First-principles data

Within r²SCAN+rVV10, V2MoSe6 (space group P-6m2) (+1% uniaxial strain along [11-20]) is found to have a volume of 21.4 Å³/atom.

tetragonal LaNiPtSn₂ (space group P4/nmm) was studied in PET-OMat-S (machine-learned potential), where its volume equals 21.7 Å³/atom.

Within DFT-PBEsol, MgAg2TiSe4 (space group I-4) is found to have a volume of 25.3 Å³/atom.

Within DFT-r2SCAN, Ti2NbSb (space group Ama2) (-1.5% biaxial strain in the (001) plane) is found to have a volume of 17.7 Å³/atom.